Task: estimate the hybrid DFT (HSE06) result for Bi substituting for Zn (Bi_Zn) (site 3 of 4) in rhombohedral Zn4BeTe5 (R3m) (on 1 of 16 sublattice sites) (remark: doubtful: it includes the strain energy of another functional's geometry).
Answer: substitution energy 3.14 eV

Task: estimate the DFT (PBEsol) result for Ir substituting for Ru (Ir_Ru) (site 1 of 2) in rhombohedral Cu3RuO6 (R-3) (on 1 of 4 sublattice sites) (remark: doubtful).
Answer: substitution energy 0.72 eV

Task: estimate the PET-MAD-S 1.6 (machine-learned potential) result for Bi substituting for Sb (Bi_Sb) in rhombohedral Hf2GeSb (R3m) (on 1 of 13 sublattice sites).
Answer: substitution energy 0.69 eV

Q: What does PET-OMat-S+D3(BJ) (machine-learned potential) give for Hf substituting for Y (Hf_Y) in orthorhombic CuYO3 (Pnma) (on 1 of 8 sublattice sites)?
A: The substitution energy is -1.17 eV.

Q: What does MACE-MPA-0 (machine-learned potential) give for Pd substituting for Pt (6-fold site) in PuPt5 (F-43m) (1 in 20) (remark: not the ground state)?
A: The substitution energy is 0.10 eV.

Q: What does DFT (LDA) give for Bi substituting for Se (Bi_Se) (site 3 of 5) in monoclinic Mo3NbS3Se5 (Cm) (on 1 of 10 sublattice sites) (remark: doubtful: it includes the strain energy of another functional's geometry)?
A: The substitution energy is 1.99 eV.

Task: estimate the rVV10 result for P substituting for S (P_S) (site 1 of 4) in monoclinic GaIn3Se2S2 (Pm) (on 1 of 8 sublattice sites).
Answer: substitution energy 1.64 eV

Task: estimate the DFT (LDA) result for Ge substituting for Al in V7Al (R-3m) (1 in 4) (remark: doubtful: it includes the strain energy of another functional's geometry).
Answer: substitution energy -0.37 eV